Within PBEsol, Zn4TiZr (F-43m) (+2.25% biaxial strain in (001), no Poisson relaxation) (remark: without LO-TO splitting) is found to have a top optical phonon of 278 cm⁻¹.
Within TASK, BaBiO2Br (I4mm) is found to have a theoretical smallest direct gap of 3.424 eV.